{"compound": "ZrTi5Sn2O", "space_group": "Cm", "method": "r2SCAN", "density of states N(E) averaged over approximately E_F ± 0.2 eV [states/eV per atom]": 0.840}